{"formula": "CuRbH2O2", "sg": "C2", "case": "keeping the KCuH2O2 lattice", "xc": "r²SCAN", "computed band gap [eV]": 2.79}
{"formula": "CoCdO2", "sg": "R-3m", "xc": "GGA-PBEsol", "magnetic moment [μB per atom]": 0.76}
{"formula": "GeTe (germanium telluride)", "case": "freestanding sheet, biaxially strained in plane by -3%", "xc": "HSE06@PBE", "ionization energy [eV]": 3.63}
{"formula": "BiLi2SbO6", "sg": "P4/m", "case": "keeping the Li2TaSbO6 lattice", "xc": "GGA-PBE", "electron effective mass [electron masses]": 0.24}